interface of Ba0.5Sr0.5TiO3 with YInO3, (001) orientation, at the in-plane lattice constant of YInO3 by a dielectric-dependent hybrid with spin–orbit coupling (remark: this method failed a lab check: barrier for electrons) → CBO (YInO3 relative to Ba0.5Sr0.5TiO3) 1.29 eV
rhombohedral MgAl2Se4(0001)/hexagonal MoSe2(0001) interface by r2SCAN+rVV10 with HSE06 band edges → VBO (MgAl2Se4 relative to MoSe2) -0.0321 eV, CBO (MgAl2Se4 relative to MoSe2) 0.525 eV
interface of SrHf0.5Sn0.5O3 with CaZrO3, (001) orientation, at the in-plane lattice constant of SrZr0.25Sn0.75O3 by a dielectric-dependent hybrid with spin–orbit coupling (remark: this method failed a lab check: barrier for electrons) → CBO (CaZrO3 relative to SrHf0.5Sn0.5O3) -0.453 eV
rock-salt LuN(100)/monoclinic TaON(100) interface by r2SCAN+rVV10 with HSE06 band edges → VBO (LuN relative to TaON) 2.87 eV, CBO (LuN relative to TaON) 0.855 eV
interface of Ge with In0.3125Ga0.6875As0.5P0.5, (110) orientation, at the in-plane lattice constant of Ge by HSE06 with spin–orbit coupling → VBO (Ge relative to In0.3125Ga0.6875As0.5P0.5) 0.703 eV, theoretical bandgap of Ge 0.716 eV, theoretical bandgap of In0.3125Ga0.6875As0.5P0.5 1.48 eV
R32 Ni3Se2(10-11) on P42/mnm MgSb2O6(100) by r2SCAN+rVV10 → shortest film–substrate distance 1.89 Å, interface dipole potential -1.78 eV
hexagonal Mg(0001)/cubic Rb2Se(111) junction by r2SCAN+rVV10 (remark: this method failed a lab check: work of separation) → work of interfacial separation 0.266 J/m^2
Fm-3m Ag(110) on Pnma SnSe(100) by r2SCAN+rVV10 (remark: this method failed a lab check: work of separation) → work of interfacial separation 0.915 J/m^2
bilayer with HfSeS on top of BiOBr by r2SCAN+rVV10 with HSE06 band edges (remark: this method failed a lab check: barrier for holes) → VBO (BiOBr relative to HfSeS) -1.77 eV
Sc3CuSi2 (space group Pnma) by r2SCAN → modulus of elasticity in shear 62 GPa, modulus of elasticity 152 GPa
orthorhombic PtSi(011)/tetragonal SnO2(101) junction by r2SCAN+rVV10 → shortest film–substrate distance 1.61 Å, interface dipole potential -0.547 eV
layered LiNbO2(0001)/tetragonal MgF2(100) interface by r2SCAN+rVV10 with HSE06 band edges → VBO (LiNbO2 relative to MgF2) 9.05 eV, CBO (LiNbO2 relative to MgF2) 1.77 eV
Im-3m Nb(100) on P-1 HfZrO4(001) [baddeleyite (001)] by r2SCAN+rVV10 (remark: this method failed a lab check: work of separation) → work of interfacial separation 2.24 J/m^2
Pm-3m FeCo(110) on Pnnm RuP2(010) by r2SCAN+rVV10 with HSE06 band edges (remark: this method failed a lab check: a barrier's change between two metals on one substrate) → electron Schottky barrier 0.00139 eV, hole Schottky barrier 1.04 eV
Ta3Ru/a-Al2O3 interface by r2SCAN with HSE06 band edges (remark: a learned potential made the glass; doubtful) → hole Schottky barrier 4.47 eV
trigonal BaMg2P2(0001)/hexagonal CdS(11-20) interface, coincidence cell 2 by r2SCAN+rVV10 with HSE06 band edges → VBO (BaMg2P2 relative to CdS) 0.793 eV, CBO (BaMg2P2 relative to CdS) 0.358 eV